Calculated properties

At the Tersoff (force field) level, ordered Si0.625Ge0.375 in P-43m (under an applied pressure of 2 GPa) shows a wavenumber of the lowest-lying optical phonon at the Brillouin zone centre (negative if imaginary) of 178.8 cm^-1. At the PBE+D3 level, Hg3Cd4SeTe6 in Cm shows a volume per atom of 34 Å3/atom. According to DFT-r2SCAN, PtFe in R-3m (-1% biaxial strain in the (0001) plane) (remark: not the ground state) has a near-Fermi-level density of states (DOS, window half-width ≈ 0.4 eV) of 0.838 states/eV per atom and a maximum local spin moment of 2.987 μ_B. When unstrained PtFe (CuAuI type, P4/mmm) is measured, the ordered moment is 2.8 μB (for Fe, 300 K, ordered, moment parallel to c, neutron diffraction). At the DFT-PBEsol level, YScTa2O8 in P2 ((010) biaxial strain, ε = -0.75%) shows a volume per atom of 12 Å3/atom. According to rev-vdW-DF2, GeBi3SbS7 in P3m1 (-3% (0001) biaxial strain, out-of-plane dimension fixed) has an average nearest-neighbor distance ⟨d_NN⟩ of 2.714 Å, a shortest Sb–neighbor distance in the first coordination shell of 2.658 Å and a distance from Sb to its farthest first-shell neighbor of 2.878 Å. At the DFT-PBEsol level, Cr4ZnSiC2 in P-6m2 shows an enthalpy of formation of -0.2 eV/atom. According to MACE-MPA-0 (machine-learned potential), LiMn2O3 in C2/c (remark: not the ground state) has a volume per atom of 10 Å3/atom. According to MACE-MPA-0 (machine-learned potential), NbMoCSi in Pmm2 has a volume per atom of 13 Å3/atom. According to HSE06@PBE, SiO2 in P6322 (+0.75% biaxial strain in the (11-20) plane) has a calculated energy gap of 7.2 eV. Measurements on unstrained SiO2 (amorphous, fused silica) find a band gap of 9.0 eV (298 K). At the DFT (LDA) level, SnGe in I212121 (-0.8% biaxial strain in the (001) plane) shows a near-Fermi-level density of states (DOS, window half-width ≈ 0.2 eV) of 0.056 states/eV per atom. At the DFT-PBE level, Sr2RuSnO6 in P4/mcc shows a near-Fermi-level density of states (DOS, window half-width ≈ 0.4 eV) of 0.332 states/eV per atom, an electron spin polarization in an energy window around E_F of -59.07 %, a maximum local spin moment of 1.396 μ_B and an energy relative to the I4/m ordering of -3.779 meV per atom. According to DFT-r2SCAN, FeSnF4 in Cmmm has a net spin moment of 0.7 Bohr magnetons per atom. According to DFT-r2SCAN, Mg3Zn2CdO6 in Pm (uniaxial strain ∥ [010]: -2.4%, transverse dimensions constant) has an average nearest-neighbor distance ⟨d_NN⟩ of 1.970 Å, a shortest Mg–neighbor distance in the first coordination shell of 1.936 Å and a distance from Mg to its farthest first-shell neighbor of 1.988 Å. According to DFT-PBE, WMoGeSi3 in Cm has an enthalpy of formation of -0.3 eV/atom. According to DFT-PBE, RuRhCo8 in P3m1 (uniaxial strain ∥ [11-20]: +2%, transverse dimensions constant) has a near-Fermi-level density of states (DOS, window half-width ≈ 0.2 eV) of 1.056 states/eV per atom, an electron spin polarization in an energy window around E_F of -38.98 %, a maximum local spin moment of 1.757 μ_B, an E(ε) − E(0) of 4.952 meV per atom and an axial stress under uniaxial loading (tensile positive) of 6.890 GPa. At the MACE-MPA-0 (machine-learned potential) level, C15 ZrW2 ((001) biaxial strain, ε = -1.2%) (remark: without LO-TO splitting) shows a highest Γ-point phonon frequency of 195 cm^-1. According to MACE-MPA-0 (machine-learned potential), TiWMoNi in F-43m has a volume per atom of 15 Å3/atom. According to rigid-ion Morse (force field), Ti2Sn3O10 in Cmmm has a volume per atom of 11 Å3/atom. According to optB86b-vdW, PtAuSn2 in P-3m1 has a near-Fermi-level density of states (DOS, window half-width ≈ 0.2 eV) of 0.463 states/eV per atom and an avg. Fermi velocity v_F of 7.391 10⁵ m/s. According to DFT-PBE, CrMnO4 in Cmmm has a near-Fermi-level density of states (DOS, window half-width ≈ 0.2 eV) of 0.304 states/eV per atom, an electron spin polarization in an energy window around E_F of -77.90 % and a maximum local spin moment of 2.206 μ_B. According to DFT-PBEsol, MoRu in P-6m2 ((0001) biaxial strain, ε = +2.4%) has a lattice strain Δd/d_0 of the (0001) planes of -1.579 %. At the DFT-HSE06 level, ScZnAlC2 in P-4m2 (under an applied pressure of 12 GPa) shows a calculated minimum direct band gap of 1.339 eV. At the MACE-MPA-0 (machine-learned potential) level, Ge6TeSe5 in Cm shows a volume per atom of 24 Å3/atom. According to DFT-PBE, ordered Sr0.5Ca0.5O in R-3m (under an applied pressure of 2 GPa) has a relative volume change of -2.026 %. At the MS2 level, wurtzite CdSe in P6_3mc shows a calculated energy gap of 1.1 eV. In the lab, CdSe (P63mc) shows a band gap of 1.74 eV (hexagonal). According to DFT-r2SCAN, ordered Cd0.5Zn0.5Se in Cm has a lattice constant a of 15.39 Å, a b-axis lattice constant of 4.152 Å, a length of lattice vector c of 7.250 Å, a D_calc of 5.423 g/cc, an average nearest-neighbor distance ⟨d_NN⟩ of 2.507 Å and a ∠(a, c) of the conventional cell of 117.4 degrees. According to DFT-PBE, Al2TaNbO8 in Cm has a volume per atom of 12 Å3/atom. According to MACE-MPA-0 (machine-learned potential), FeCoPt2B4 in Pm (-1.6% biaxial strain in the (100) plane) (remark: doubtful: it relaxed to a cell whose proportions differ from the given one's by over 8%) has an E(ε) − E(0) of 3.886 meV per atom and an average of the two in-plane principal stresses (tension taken as positive) of -4.166 GPa. At the PW91 level, ordered Sr0.75Ca0.25Se in Cmmm (-2.4% (001) biaxial strain, out-of-plane dimension fixed) shows a calculated energy gap of 2.3 eV. At the DFT-PBE level, AgCuHgI4 in P222 (remark: doubtful) shows an average electron effective mass of 0.21 mₑ. According to revPBE, beta-LiAl in Fd-3m has a near-Fermi-level density of states (DOS, window half-width ≈ 0.2 eV) of 0.182 states/eV per atom and an avg. Fermi velocity v_F of 5.432 10⁵ m/s. According to DFT (LDA), Nb2W2Se7Te in Cm (+3% (100) biaxial strain, out-of-plane dimension fixed) (remark: doubtful) has a near-Fermi-level density of states (DOS, window half-width ≈ 0.4 eV) of 0.461 states/eV per atom.